When thortveitite-type cadmium pyrovanadate ((001) in-plane biaxial strain of -1.2%) is calculated with HSE06 hybrid DFT, the calculated band gap is 3.92 eV.